First-principles data

DFT (PBEsol) run on TiNb₃CN₃ (Pm3̄m), Si_C, 1 in every 4 substituted finished: N(E) within ~0.4 eV of E_F = 0.441 states/eV per atom